DFT results

H-passivated Si(001)-2×1, reaction GaCH3(g) + H* → GaH(CH3)* (insertion in a surface bond) at a surface Ge atom next to Si, 2.36 nm² cell by r2SCAN+rVV10 -> saddle-point distance R(Ga···Ge) of the bond formed in the reaction 2.91 Å, saddle-point distance R(Ga···H) of the bond formed in the reaction 1.62 Å, TS bond length of the scissile Ge-H bond 1.99 Å, lower bound on the imaginary frequency of the transition state 547 cm-1